Simulation summary

Formula	Space group	Case	Functional	Remark	Lattice thermal conductivity at 300 K (1e17 defects/cm³) [W/(m K)]	Lattice thermal conductivity at 300 K (1e18 defects/cm³) [W/(m K)]	Lattice thermal conductivity at 300 K (1e19 defects/cm³) [W/(m K)]	Lattice thermal conductivity at 300 K (1e20 defects/cm³) [W/(m K)]
4H-SiC	P63mc	Mn on C's site, 4H polytype, quasi-cubic (k) C site, charge +1, 2 unpaired electrons, Mn relaxed off the site, like an interstitial beside a vacancy, no free-carrier scattering, averaged over directions	r²SCAN + T-matrix and Boltzmann transport	this method missed its lab check on dopants that give free carriers; the defect's scattering is probably a little low; leaves out scattering by the defect's spin or reorientation	426	406	311	163